Relaxed structures from a DFT study of an As vacancy near the interface of pseudomorphic In0.5Al0.5As on In0.5Ga0.5As(001)

They can include metastable forms and reference structures, such as a clean host or a free molecule. Learned potentials proposed many of the starting structures, and made any amorphous part.

A periodic cell (Al24As95Ga24In48, charge -3), relaxed in HSE06:
191
Lattice="11.8138 0 0 0 11.8138 0 0 0 35.1779" pbc="T T T"
As 4.303 1.471 0.688
As 10.21 1.47 0.688
As 1.587 4.444 0.686
As 7.494 4.444 0.687
As 4.303 7.377 0.689
As 10.209 7.377 0.688
As 1.587 10.351 0.687
As 7.495 10.351 0.686
In 5.898 0.006 2.17
In 11.805 0.007 2.171
Ga 2.943 2.964 2.156
Ga 8.851 2.962 2.158
In 5.898 5.913 2.171
In 11.805 5.913 2.17
Ga 2.943 8.87 2.159
Ga 8.85 8.87 2.157
As 1.57 1.506 3.628
As 7.477 1.502 3.63
As 4.298 4.441 3.631
As 10.206 4.44 3.632
As 1.569 7.41 3.631
As 7.477 7.41 3.629
As 4.299 10.348 3.633
As 10.204 10.348 3.63
Ga 2.931 0.028 5.1
Ga 8.839 0.023 5.103
In 5.887 2.975 5.122
In 11.795 2.975 5.124
Ga 2.933 5.931 5.103
Ga 8.839 5.932 5.101
In 5.887 8.881 5.123
In 11.791 8.884 5.122
As 4.286 1.501 6.573
As 10.195 1.498 6.574
As 1.562 4.473 6.574
As 7.466 4.475 6.57
As 4.287 7.407 6.575
As 10.193 7.406 6.573
As 1.553 10.39 6.568
As 7.467 10.379 6.574
Ga 8.829 2.993 8.046
Ga 2.915 8.908 8.04
In 5.874 0.035 8.072
In 11.781 0.04 8.084
Ga 2.923 2.992 8.055
In 5.877 5.942 8.076
In 11.785 5.946 8.073
Ga 8.829 8.897 8.054
As 1.55 1.54 9.526
As 7.457 1.536 9.508
As 4.276 4.468 9.523
As 10.186 4.465 9.512
As 7.455 7.443 9.521
As 1.546 7.457 9.508
As 4.266 10.376 9.51
As 10.184 10.368 9.524
Ga 2.907 0.048 11.009
Ga 8.81 0.051 10.998
In 5.866 2.994 11.022
In 11.778 3.02 11.033
Ga 2.908 5.98 10.99
Ga 8.827 5.959 10.997
In 5.85 8.914 11.018
In 11.775 8.912 11.039
As 10.19 1.51 12.448
As 4.263 1.526 12.465
As 7.455 4.496 12.45
As 1.528 4.558 12.458
As 4.262 7.436 12.473
As 10.176 7.424 12.473
As 1.552 10.397 12.479
As 7.416 10.419 12.452
Ga 8.826 3.004 13.921
Ga 2.885 3.053 13.907
Ga 8.793 8.934 13.921
In 5.816 0.04 14.001
In 11.771 0.055 13.989
In 5.865 5.967 13.958
In 11.785 6.021 14.035
Ga 2.904 8.912 13.998
As 7.457 1.543 15.37
As 1.544 1.611 15.358
As 4.261 4.496 15.395
As 10.186 4.462 15.394
As 7.442 7.458 15.402
As 10.144 10.372 15.374
As 1.491 7.552 15.522
As 4.199 10.419 15.476
Ga 8.879 0.113 16.873
In 11.695 2.922 16.934
In 5.902 3.033 16.858
Ga 8.827 5.949 16.859
Ga 2.884 5.978 16.883
In 5.836 8.928 16.905
Ga 2.744 0.117 16.982
In 11.761 9.169 17.107
As 4.369 1.522 18.282
As 1.587 4.409 18.313
As 7.505 4.458 18.319
As 10.205 7.386 18.293
As 7.528 10.349 18.301
As 10.368 1.271 18.446
As 4.235 7.45 18.381
In 1.313 10.802 18.943
Al 8.926 2.866 19.66
Al 2.96 2.887 19.774
In 5.886 5.928 19.773
In 11.813 5.911 19.757
Al 8.935 8.897 19.802
In 5.917 11.808 19.753
Al 2.893 8.895 19.982
As 1.576 1.192 20.948
As 10.442 10.46 20.979
As 7.559 1.446 21.207
As 10.245 4.349 21.191
As 4.323 4.387 21.229
As 7.559 7.352 21.221
As 1.595 7.287 21.338
As 4.442 10.285 21.319
In 0.074 2.742 22.478
Al 8.986 11.705 22.54
Al 8.907 5.843 22.646
In 11.749 8.895 22.59
Al 2.976 11.803 22.597
In 5.947 2.902 22.65
Al 2.965 5.807 22.719
In 6.018 8.802 22.739
As 4.334 1.43 24.131
As 10.251 1.414 24.087
As 1.591 4.273 24.097
As 7.537 4.39 24.139
As 10.245 7.34 24.128
As 1.627 10.298 24.098
As 7.618 10.318 24.148
As 4.336 7.328 24.154
Al 8.909 2.897 25.549
In 0.034 5.827 25.528
In 0.035 11.768 25.549
Al 2.978 2.888 25.585
In 5.938 5.86 25.598
Al 2.967 8.829 25.562
Al 8.912 8.811 25.594
In 5.952 11.764 25.555
As 1.616 7.33 27.036
As 1.617 1.428 27.072
As 7.539 1.443 27.051
As 4.324 4.381 27.069
As 10.238 4.386 27.052
As 7.532 7.353 27.076
As 4.333 10.3 27.052
As 10.258 10.3 27.072
In 0.021 2.918 28.512
In 5.935 2.911 28.512
Al 2.971 5.875 28.504
Al 8.886 5.868 28.509
In 0.033 8.811 28.51
In 5.923 8.83 28.517
Al 2.978 11.774 28.511
Al 8.887 11.779 28.505
As 4.323 1.445 29.997
As 10.228 1.447 29.998
As 1.611 4.411 29.995
As 7.521 4.407 29.996
As 4.317 7.353 29.996
As 10.23 7.351 29.997
As 1.618 10.307 29.997
As 7.52 10.32 29.995
Al 2.966 2.933 31.445
Al 8.873 2.932 31.45
Al 8.873 8.839 31.445
In 0.013 5.884 31.462
In 5.919 5.884 31.456
Al 2.967 8.837 31.453
In 0.015 11.787 31.454
In 5.921 11.791 31.462
As 1.602 1.471 32.928
As 7.509 1.473 32.934
As 4.31 4.413 32.932
As 10.217 4.412 32.934
As 1.601 7.378 32.935
As 7.508 7.379 32.929
As 4.312 10.319 32.935
As 10.218 10.319 32.931
In 0.003 2.943 34.403
In 5.908 2.946 34.405
Al 2.955 5.901 34.389
Al 8.861 5.901 34.388
In 0.001 8.853 34.405
In 5.91 8.851 34.405
Al 2.955 11.808 34.388
Al 8.863 11.807 34.387

A periodic cell (Al24As95Ga24In48, charge +2, net moment 1 μB), relaxed in HSE06:
191
Lattice="11.8138 0 0 0 11.8138 0 0 0 35.1779" pbc="T T T"
As 4.307 1.466 0.691
As 10.215 1.466 0.692
As 1.594 4.439 0.692
As 7.501 4.439 0.692
As 4.307 7.373 0.693
As 10.215 7.373 0.692
As 1.595 10.345 0.692
As 7.501 10.345 0.692
In 0.002 0.004 2.16
In 5.908 0.005 2.161
Ga 2.954 2.958 2.15
Ga 8.861 2.958 2.151
In 0.002 5.912 2.162
In 5.908 5.911 2.16
Ga 2.954 8.866 2.151
Ga 8.861 8.865 2.15
As 1.588 1.492 3.623
As 7.494 1.492 3.625
As 4.316 4.435 3.624
As 10.222 4.435 3.624
As 1.587 7.401 3.627
As 7.495 7.398 3.623
As 4.314 10.343 3.625
As 10.223 10.342 3.624
Ga 2.955 0.018 5.075
Ga 8.862 0.015 5.074
In 0.002 2.968 5.088
In 5.909 2.97 5.091
Ga 2.955 5.923 5.075
Ga 8.861 5.922 5.075
In 0.001 8.878 5.093
In 5.909 8.875 5.087
As 4.314 1.494 6.558
As 10.223 1.493 6.554
As 1.589 4.456 6.553
As 7.496 4.457 6.558
As 4.317 7.399 6.555
As 10.22 7.399 6.557
As 1.588 10.37 6.558
As 7.497 10.361 6.553
In 0.002 0.034 8.022
In 5.912 0.025 8.012
Ga 2.955 2.984 8.004
Ga 8.865 2.979 8.003
In 0.001 5.93 8.013
In 5.911 5.935 8.019
Ga 2.956 8.89 7.998
Ga 8.858 8.884 8.004
As 1.585 1.527 9.495
As 7.499 1.509 9.483
As 4.315 4.46 9.49
As 10.223 4.458 9.489
As 1.589 7.423 9.476
As 7.497 7.418 9.496
As 4.321 10.363 9.485
As 10.221 10.363 9.484
Ga 2.959 0.041 10.918
Ga 8.865 0.035 10.93
In 5.917 2.991 10.937
Ga 8.863 5.937 10.94
Ga 2.956 5.96 10.923
In 11.807 8.885 10.936
In 0.004 3.009 10.962
In 5.906 8.894 10.953
As 4.317 1.515 12.407
As 10.225 1.511 12.416
As 1.576 4.535 12.428
As 7.497 4.469 12.421
As 4.313 7.418 12.433
As 10.227 7.415 12.43
As 1.593 10.373 12.395
As 7.512 10.369 12.425
In 11.812 0.012 13.842
Ga 2.974 3.053 13.808
In 5.923 0.048 13.852
Ga 8.864 2.991 13.862
In 5.913 5.944 13.881
In 0.001 5.999 13.942
Ga 2.924 8.897 13.852
Ga 8.864 8.878 13.882
As 7.488 1.523 15.341
As 1.557 1.587 15.265
As 4.333 10.332 15.348
As 4.313 4.472 15.353
As 10.228 4.458 15.353
As 7.495 7.418 15.366
As 10.233 10.387 15.362
As 1.591 7.514 15.454
Ga 3.245 0.36 16.466
Ga 8.843 0.04 16.783
In 5.925 3.01 16.81
In 11.809 3.001 16.834
Ga 2.929 5.918 16.814
Ga 8.862 5.924 16.803
In 5.944 8.9 16.861
In 11.747 8.949 16.93
As 4.347 1.483 18.306
As 10.224 1.473 18.254
As 1.603 4.439 18.298
As 7.528 4.433 18.298
As 4.338 7.366 18.278
As 10.22 7.366 18.338
As 7.552 10.348 18.297
Al 2.934 2.938 19.743
In 11.725 11.721 19.712
Al 8.863 2.927 19.764
In 5.918 5.854 19.796
In 11.796 5.851 19.78
Al 8.84 8.819 19.778
In 5.944 11.776 19.756
Al 3.218 8.507 20.09
As 1.597 1.365 21.128
As 7.502 1.461 21.225
As 4.302 4.368 21.228
As 10.214 4.374 21.238
As 7.494 7.355 21.242
As 4.324 10.32 21.232
As 10.211 10.253 21.244
As 1.546 7.292 21.316
In 0.001 2.857 22.673
In 5.907 2.917 22.73
Al 2.961 5.812 22.741
Al 8.858 5.867 22.699
Al 2.929 11.772 22.7
Al 8.858 11.79 22.688
In 5.92 8.81 22.757
In 11.805 8.839 22.785
As 4.299 1.42 24.148
As 10.215 1.42 24.156
As 1.582 4.345 24.154
As 7.504 4.408 24.163
As 4.3 7.323 24.169
As 10.206 7.322 24.175
As 1.603 10.321 24.184
As 7.513 10.322 24.162
Al 2.953 2.897 25.63
Al 8.861 2.92 25.618
In 0 5.846 25.648
Al 2.956 8.818 25.635
Al 8.859 8.823 25.631
In 5.911 5.869 25.665
In 5.901 11.78 25.655
In 11.807 11.785 25.67
As 1.597 1.454 27.102
As 7.504 1.46 27.083
As 4.301 4.379 27.086
As 10.208 4.378 27.093
As 1.594 7.351 27.081
As 7.503 7.368 27.095
As 4.306 10.288 27.093
As 10.208 10.29 27.094
Al 2.953 5.875 28.547
Al 8.856 11.788 28.549
In -0.001 2.926 28.587
In 5.907 2.925 28.579
Al 8.861 5.879 28.55
In 0 8.824 28.577
In 5.908 8.833 28.588
Al 2.954 11.781 28.555
As 4.304 1.44 30.017
As 10.208 1.44 30.018
As 1.598 4.421 30.02
As 7.504 4.42 30.016
As 4.301 7.345 30.016
As 10.21 7.347 30.018
As 1.596 10.32 30.016
As 7.505 10.33 30.02
Al 2.954 2.935 31.474
Al 8.86 2.936 31.474
In 0.001 5.89 31.503
In 5.907 5.889 31.501
Al 2.953 8.84 31.475
Al 8.861 8.843 31.475
In 0 11.793 31.499
In 5.907 11.797 31.503
As 1.597 1.474 32.943
As 7.504 1.476 32.946
As 4.303 4.407 32.945
As 10.21 4.407 32.945
As 1.597 7.381 32.947
As 7.504 7.382 32.944
As 4.303 10.313 32.944
As 10.21 10.314 32.945
In 0.001 2.946 34.42
In 5.908 2.947 34.421
Al 2.954 5.9 34.4
Al 8.861 5.901 34.399
In 0.001 8.854 34.421
In 5.908 8.854 34.42
Al 2.954 11.807 34.398
Al 8.861 11.807 34.4

A periodic cell (Al24As95Ga24In48, net moment 1 μB), relaxed in HSE06:
191
Lattice="11.8138 0 0 0 11.8138 0 0 0 35.1779" pbc="T T T"
As 4.303 1.468 0.691
As 10.21 1.468 0.692
As 1.588 4.442 0.691
As 7.496 4.442 0.691
As 4.303 7.375 0.693
As 10.21 7.375 0.691
As 1.589 10.349 0.692
As 7.496 10.349 0.691
In 5.904 0.009 2.171
In 11.811 0.008 2.17
Ga 2.95 2.962 2.158
Ga 8.856 2.962 2.16
In 5.904 5.915 2.171
In 11.811 5.917 2.172
Ga 2.949 8.869 2.161
Ga 8.857 8.869 2.159
As 1.582 1.5 3.631
As 7.488 1.499 3.635
As 4.31 4.439 3.634
As 10.216 4.44 3.634
As 1.581 7.408 3.637
As 7.489 7.405 3.632
As 4.309 10.347 3.634
As 10.217 10.346 3.634
Ga 2.948 0.025 5.096
Ga 8.856 0.022 5.097
In 5.903 2.977 5.117
In 11.81 2.976 5.112
Ga 2.95 5.929 5.098
Ga 8.855 5.929 5.097
In 5.904 8.881 5.111
In 11.811 8.888 5.12
As 4.306 1.499 6.576
As 10.216 1.499 6.573
As 1.582 4.465 6.573
As 7.488 4.468 6.578
As 4.311 7.406 6.574
As 10.213 7.405 6.574
As 1.582 10.384 6.58
As 7.489 10.371 6.573
Ga 2.945 2.99 8.041
Ga 8.857 2.988 8.037
Ga 2.952 8.901 8.034
Ga 8.853 8.894 8.04
In 5.9 0.031 8.05
In 11.809 0.048 8.066
In 5.903 5.944 8.061
In 11.809 5.942 8.051
As 1.576 1.543 9.533
As 7.489 1.52 9.507
As 4.302 4.468 9.518
As 10.217 4.466 9.514
As 1.58 7.441 9.502
As 7.487 7.435 9.525
As 4.314 10.369 9.52
As 10.216 10.369 9.513
Ga 2.943 0.042 10.976
Ga 8.851 0.042 10.973
In 0 3.035 11.024
In 5.901 2.993 10.981
Ga 2.941 5.971 10.971
Ga 8.861 5.953 10.98
In 0 8.909 10.992
In 5.905 8.911 11.017
As 4.303 1.522 12.442
As 10.217 1.515 12.439
As 7.485 4.484 12.44
As 1.564 4.569 12.485
As 4.295 7.43 12.467
As 10.227 7.429 12.459
As 1.587 10.386 12.457
As 7.505 10.392 12.476
In 5.877 0.043 13.93
In 11.798 0.043 13.921
Ga 2.939 3.037 13.87
Ga 8.856 3.002 13.889
In 5.9 5.956 13.919
Ga 2.938 8.908 13.947
Ga 8.888 8.906 13.937
In 0.008 6.061 14.028
As 1.579 1.568 15.322
As 7.485 1.532 15.355
As 4.296 4.481 15.374
As 10.219 4.475 15.367
As 7.494 7.43 15.381
As 4.279 10.385 15.413
As 10.276 10.354 15.429
As 1.544 7.599 15.561
Ga 2.849 0.068 16.848
Ga 8.871 0.051 16.787
In 5.899 2.995 16.831
In 11.786 2.973 16.824
Ga 2.896 5.935 16.828
Ga 8.877 5.953 16.831
In 5.92 8.931 16.839
In 0.111 9.229 17.224
As 10.283 1.411 18.293
As 4.327 1.482 18.277
As 1.594 4.417 18.3
As 7.55 4.417 18.284
As 4.349 7.361 18.276
As 10.255 7.424 18.284
As 7.551 10.349 18.293
In 0.17 11.41 19.317
Al 2.944 2.895 19.739
Al 8.895 2.895 19.739
In 11.774 5.869 19.726
In 5.929 11.809 19.712
In 5.934 5.838 19.776
Al 8.877 8.829 19.769
Al 3.196 8.522 20.051
As 1.553 1.264 21.014
As 10.28 10.334 21.137
As 7.512 1.451 21.211
As 4.296 4.371 21.215
As 10.224 4.37 21.215
As 7.509 7.349 21.222
As 4.335 10.315 21.207
As 1.54 7.288 21.294
In 0.016 2.789 22.565
Al 2.91 11.771 22.633
Al 8.899 11.769 22.623
In 5.909 2.909 22.686
Al 2.954 5.81 22.712
Al 8.866 5.857 22.67
In 5.925 8.801 22.712
In 11.772 8.868 22.698
As 4.291 1.41 24.11
As 10.221 1.418 24.124
As 1.57 4.306 24.097
As 7.504 4.398 24.143
As 4.299 7.324 24.148
As 10.214 7.328 24.141
As 1.6 10.306 24.143
As 7.529 10.316 24.121
Al 2.95 2.889 25.587
Al 8.868 2.911 25.583
In 0.005 5.829 25.581
In 5.91 5.864 25.626
Al 2.95 8.818 25.599
Al 8.86 8.818 25.593
In 5.905 11.77 25.595
In 11.812 11.777 25.618
As 1.59 7.335 27.049
As 1.597 1.445 27.077
As 7.502 1.448 27.054
As 4.297 4.374 27.06
As 10.211 4.38 27.066
As 7.503 7.362 27.073
As 4.308 10.291 27.065
As 10.21 10.289 27.068
In 5.907 2.918 28.541
Al 2.951 5.87 28.519
Al 8.861 5.875 28.523
In 0 8.815 28.536
Al 2.955 11.778 28.527
Al 8.856 11.783 28.52
In -0.001 2.923 28.55
In 5.905 8.831 28.552
As 4.303 1.44 30.001
As 10.206 1.44 29.999
As 1.595 4.416 30.003
As 7.501 4.414 29.997
As 4.299 7.345 29.997
As 10.209 7.346 30.002
As 1.594 10.312 29.994
As 7.502 10.325 30.003
Al 2.952 2.934 31.459
Al 8.857 2.934 31.457
In -0.001 5.888 31.483
In 5.905 5.886 31.479
Al 2.951 8.838 31.458
Al 8.859 8.842 31.459
In 5.906 11.796 31.484
In 11.812 11.79 31.475
As 1.592 1.472 32.932
As 7.501 1.475 32.937
As 4.301 4.408 32.936
As 10.207 4.408 32.935
As 1.593 7.381 32.937
As 7.499 7.381 32.934
As 4.3 10.314 32.935
As 10.208 10.315 32.936
In 5.904 2.948 34.416
In 11.811 2.947 34.414
Al 2.951 5.901 34.395
Al 8.857 5.902 34.394
In 5.904 8.854 34.416
In 11.812 8.855 34.416
Al 2.95 11.807 34.393
Al 8.858 11.809 34.395

A periodic cell (Al24As95Ga24In48, charge -2, net moment 1 μB), relaxed in HSE06:
191
Lattice="11.8138 0 0 0 11.8138 0 0 0 35.1779" pbc="T T T"
As 4.302 1.467 0.69
As 10.209 1.466 0.69
As 1.586 4.44 0.688
As 7.494 4.44 0.69
As 4.301 7.374 0.692
As 10.209 7.373 0.69
As 1.587 10.347 0.69
As 7.494 10.347 0.689
In 5.899 0.004 2.173
In 11.806 0.004 2.173
Ga 2.945 2.96 2.159
Ga 8.852 2.959 2.161
In 5.899 5.911 2.172
In 11.807 5.911 2.173
Ga 2.945 8.867 2.162
Ga 8.852 8.866 2.159
As 1.575 1.5 3.632
As 7.482 1.497 3.636
As 4.303 4.436 3.635
As 10.21 4.436 3.637
As 1.574 7.405 3.637
As 7.482 7.404 3.634
As 4.303 10.345 3.637
As 10.21 10.343 3.635
Ga 2.938 0.024 5.104
Ga 8.847 0.018 5.106
In 5.894 2.972 5.125
In 11.802 2.971 5.125
Ga 2.941 5.927 5.106
Ga 8.846 5.926 5.105
In 5.894 8.877 5.123
In 11.8 8.881 5.127
As 4.296 1.497 6.581
As 10.206 1.492 6.58
As 1.571 4.466 6.579
As 7.476 4.468 6.58
As 4.297 7.402 6.58
As 10.202 7.401 6.58
As 1.565 10.384 6.579
As 7.478 10.371 6.579
Ga 8.842 2.985 8.05
Ga 2.933 8.903 8.044
In 5.886 0.029 8.071
In 11.791 0.036 8.088
Ga 2.934 2.988 8.058
In 5.888 5.939 8.077
In 11.796 5.939 8.072
Ga 8.84 8.891 8.057
As 1.566 1.533 9.535
As 7.473 1.523 9.516
As 4.288 4.466 9.531
As 10.201 4.457 9.521
As 7.469 7.434 9.532
As 1.56 7.451 9.51
As 4.292 10.367 9.523
As 10.193 10.363 9.532
Ga 2.929 0.041 11.006
Ga 8.822 0.04 11.007
In 5.883 2.987 11.014
In 11.795 3.013 11.036
Ga 8.841 5.948 10.998
Ga 2.923 5.982 10.989
In 5.88 8.91 11.033
In 11.79 8.906 11.032
As 4.291 1.516 12.467
As 10.207 1.5 12.456
As 7.47 4.483 12.456
As 1.548 4.556 12.463
As 4.276 7.439 12.483
As 10.193 7.419 12.475
As 1.568 10.39 12.477
As 7.447 10.405 12.492
Ga 2.915 3.047 13.891
Ga 8.839 2.988 13.917
In 5.882 5.962 13.948
Ga 8.837 8.916 13.949
In 5.825 0.03 14.018
In 11.797 0.049 13.982
In 11.792 6.011 14.025
Ga 2.925 8.927 13.995
As 1.57 1.61 15.34
As 7.494 1.515 15.384
As 4.292 4.479 15.389
As 10.191 4.458 15.392
As 7.452 7.448 15.41
As 10.228 10.343 15.42
As 1.53 7.528 15.515
As 4.183 10.433 15.508
In 5.925 3.012 16.847
Ga 8.908 0.064 16.87
In 11.729 2.931 16.892
Ga 2.909 5.947 16.869
Ga 8.826 5.93 16.852
In 5.84 8.929 16.889
Ga 2.719 0.143 17.022
In 0.001 9.041 17.145
As 4.372 1.531 18.285
As 1.589 4.407 18.307
As 7.531 4.425 18.325
As 10.187 7.355 18.327
As 7.528 10.341 18.302
As 10.421 1.256 18.408
As 4.234 7.443 18.354
In 1.003 11.091 18.988
Al 8.95 2.831 19.692
In 5.91 11.806 19.74
Al 2.97 2.906 19.764
In 5.891 5.915 19.766
In 11.802 5.874 19.766
Al 8.918 8.892 19.806
Al 2.805 8.867 19.877
As 1.589 1.239 20.991
As 10.42 10.446 20.997
As 7.544 1.434 21.207
As 10.228 4.341 21.204
As 4.318 4.397 21.227
As 7.533 7.36 21.217
As 4.34 10.289 21.225
As 1.56 7.304 21.31
In 0.038 2.752 22.522
Al 8.879 5.848 22.65
In 11.731 8.89 22.613
Al 8.961 11.706 22.554
Al 2.958 11.791 22.614
In 5.936 2.904 22.653
Al 2.953 5.827 22.701
In 5.934 8.808 22.686
As 4.324 1.425 24.121
As 10.228 1.401 24.101
As 1.581 4.29 24.084
As 7.52 4.391 24.138
As 4.311 7.332 24.147
As 10.223 7.334 24.125
As 1.608 10.296 24.104
As 7.561 10.305 24.108
In 0.018 5.827 25.538
Al 2.965 2.891 25.576
Al 8.89 2.898 25.557
In 5.92 5.864 25.598
Al 2.95 8.829 25.571
Al 8.873 8.811 25.576
In 0.02 11.764 25.57
In 5.938 11.763 25.562
As 7.521 1.442 27.05
As 1.599 7.331 27.036
As 1.606 1.435 27.066
As 4.309 4.38 27.059
As 10.225 4.383 27.051
As 7.513 7.354 27.07
As 4.319 10.298 27.051
As 10.226 10.291 27.058
In 0.009 2.918 28.52
In 5.919 2.913 28.516
Al 2.958 5.872 28.505
Al 8.872 5.869 28.508
In 0.009 8.811 28.51
In 5.91 8.83 28.524
Al 2.966 11.775 28.511
Al 8.872 11.777 28.506
As 4.312 1.442 29.995
As 10.217 1.442 29.994
As 1.601 4.411 29.995
As 7.509 4.407 29.992
As 4.305 7.348 29.993
As 10.217 7.346 29.995
As 1.602 10.306 29.988
As 7.509 10.319 29.995
Al 2.958 2.932 31.448
Al 8.864 2.93 31.448
Al 2.955 8.836 31.45
Al 8.864 8.838 31.447
In 0.004 5.883 31.466
In 5.91 5.883 31.461
In 0.006 11.786 31.458
In 5.912 11.791 31.466
As 1.596 1.468 32.928
As 7.504 1.471 32.933
As 4.305 4.409 32.932
As 10.21 4.407 32.933
As 1.595 7.377 32.934
As 7.502 7.376 32.93
As 4.304 10.315 32.932
As 10.212 10.315 32.931
In -0.001 2.942 34.406
In 5.905 2.944 34.408
Al 2.952 5.899 34.391
Al 8.858 5.898 34.39
In 5.905 8.85 34.408
In 11.811 8.851 34.409
Al 2.951 11.805 34.389
Al 8.859 11.805 34.39

A periodic cell (Al24As95Ga24In48, charge -1), relaxed in HSE06:
191
Lattice="11.8138 0 0 0 11.8138 0 0 0 35.1779" pbc="T T T"
As 4.303 1.469 0.689
As 10.21 1.47 0.691
As 1.588 4.444 0.689
As 7.496 4.443 0.69
As 4.302 7.377 0.692
As 10.21 7.376 0.689
As 1.589 10.351 0.69
As 7.495 10.35 0.689
In 5.901 0.008 2.173
In 11.808 0.008 2.172
Ga 2.948 2.963 2.158
Ga 8.854 2.962 2.161
In 5.902 5.915 2.172
In 11.808 5.916 2.173
Ga 2.947 8.87 2.162
Ga 8.855 8.869 2.159
As 1.578 1.502 3.632
As 7.484 1.5 3.636
As 4.306 4.439 3.635
As 10.213 4.44 3.636
As 1.577 7.409 3.638
As 7.485 7.406 3.633
As 4.305 10.348 3.638
As 10.213 10.345 3.635
Ga 2.94 0.027 5.103
Ga 8.85 0.021 5.102
In 5.897 2.976 5.123
In 11.805 2.975 5.12
Ga 2.945 5.929 5.103
Ga 8.849 5.93 5.103
In 5.898 8.881 5.119
In 11.804 8.886 5.126
As 4.3 1.5 6.581
As 10.21 1.497 6.576
As 1.575 4.468 6.578
As 7.481 4.469 6.581
As 4.303 7.405 6.577
As 10.206 7.405 6.58
As 1.57 10.387 6.582
As 7.482 10.372 6.577
Ga 8.849 2.986 8.045
Ga 2.942 8.904 8.039
In 5.891 0.03 8.064
In 11.793 0.042 8.081
Ga 2.938 2.991 8.053
In 5.893 5.942 8.072
In 11.801 5.942 8.065
Ga 8.844 8.894 8.053
As 1.57 1.534 9.535
As 7.479 1.521 9.514
As 4.292 4.471 9.529
As 10.208 4.459 9.519
As 7.473 7.436 9.532
As 1.567 7.452 9.505
As 4.303 10.365 9.524
As 10.195 10.369 9.531
Ga 2.933 0.036 10.994
Ga 8.821 0.038 11.005
In 5.888 2.988 10.997
In 11.804 3.019 11.03
Ga 2.929 5.987 10.983
Ga 8.85 5.951 10.988
In 5.893 8.912 11.035
In 11.802 8.915 11.015
As 7.472 4.484 12.444
As 4.297 1.511 12.452
As 10.214 1.499 12.451
As 1.555 4.564 12.465
As 4.275 7.449 12.488
As 10.207 7.43 12.461
As 1.577 10.388 12.478
As 7.457 10.402 12.512
Ga 2.925 3.04 13.863
Ga 8.84 2.987 13.89
In 5.886 5.965 13.927
Ga 8.87 8.916 13.949
In 5.802 0.019 14.013
In 11.797 0.044 13.969
In 11.808 6.041 14.01
Ga 2.926 8.929 14.006
As 1.584 1.602 15.324
As 7.491 1.506 15.358
As 4.304 4.464 15.368
As 10.185 4.485 15.351
As 7.463 7.449 15.392
As 10.289 10.308 15.45
As 1.528 7.545 15.547
As 4.15 10.45 15.543
Ga 8.896 0.03 16.797
In 5.929 2.998 16.827
In 11.758 2.99 16.803
Ga 2.896 5.908 16.824
Ga 8.834 5.937 16.832
In 5.873 8.962 16.845
Ga 2.678 0.178 17.088
In 0.074 9.074 17.271
As 10.348 1.36 18.29
As 4.377 1.546 18.298
As 1.597 4.398 18.302
As 7.565 4.391 18.297
As 4.346 7.342 18.274
As 10.189 7.355 18.312
As 7.55 10.341 18.292
In 0.595 11.471 18.935
In 5.939 0.005 19.706
Al 8.94 2.851 19.731
In 11.78 5.849 19.729
Al 2.98 2.918 19.775
In 5.963 5.85 19.773
Al 8.924 8.878 19.794
Al 3.152 8.517 20.021
As 1.579 1.274 21.011
As 10.405 10.449 20.998
As 7.538 1.434 21.216
As 4.325 4.406 21.235
As 10.232 4.35 21.222
As 7.534 7.369 21.218
As 4.324 10.307 21.18
As 1.528 7.283 21.305
In 0.034 2.77 22.558
In 11.737 8.924 22.627
Al 8.958 11.721 22.568
Al 2.922 11.779 22.619
In 5.932 2.907 22.67
Al 2.958 5.824 22.718
Al 8.877 5.86 22.66
In 5.925 8.806 22.689
As 4.312 1.412 24.105
As 10.224 1.405 24.112
As 1.58 4.304 24.096
As 7.519 4.399 24.138
As 10.233 7.346 24.115
As 1.604 10.3 24.121
As 7.546 10.314 24.097
As 4.307 7.338 24.15
Al 2.964 2.889 25.576
Al 8.884 2.906 25.567
In 0.014 5.841 25.556
In 5.92 5.867 25.609
Al 2.951 8.83 25.589
Al 8.867 8.816 25.57
In 0.012 11.774 25.593
In 5.929 11.769 25.572
As 7.515 1.449 27.049
As 1.597 7.339 27.043
As 1.606 1.443 27.069
As 4.307 4.379 27.054
As 10.222 4.388 27.051
As 7.513 7.362 27.066
As 4.319 10.3 27.055
As 10.217 10.291 27.055
In 0.008 2.926 28.53
In 5.916 2.918 28.526
Al 2.957 5.873 28.509
Al 8.87 5.875 28.512
In 0.003 8.818 28.521
In 5.911 8.834 28.535
Al 2.964 11.78 28.518
Al 8.867 11.782 28.509
As 4.31 1.445 29.997
As 10.215 1.444 29.991
As 1.601 4.416 29.996
As 7.508 4.414 29.991
As 4.306 7.349 29.991
As 10.214 7.349 29.997
As 1.599 10.313 29.987
As 7.508 10.325 29.996
Al 8.863 2.934 31.45
Al 2.957 2.936 31.452
In 0.003 5.888 31.473
In 5.91 5.887 31.468
Al 2.954 8.84 31.45
Al 8.862 8.843 31.452
In 0.004 11.792 31.464
In 5.911 11.796 31.474
As 1.595 1.473 32.929
As 7.504 1.476 32.933
As 4.304 4.412 32.933
As 10.21 4.41 32.932
As 1.596 7.382 32.933
As 7.502 7.381 32.931
As 4.303 10.316 32.931
As 10.211 10.318 32.931
In -0.001 2.947 34.41
In 5.906 2.949 34.411
Al 2.952 5.903 34.392
Al 8.858 5.902 34.391
In 5.905 8.855 34.411
In 11.813 8.856 34.411
Al 2.951 11.808 34.39
Al 8.86 11.809 34.392
